LDA predicts that AlCuIrTa (F-43m) has an atomic volume of 14.0 Å³/atom.
HSE06 predicts that Cd3BeSeTe3 (R3m) has a computed VBM–CBM gap of 1.36 eV.
HSE06 predicts that AgCu3O2 (P2) has a computed direct band gap of 1.713 eV.
TASK gives CdMg2P2 (P3m1) an effective mass of electrons of 0.30 m0.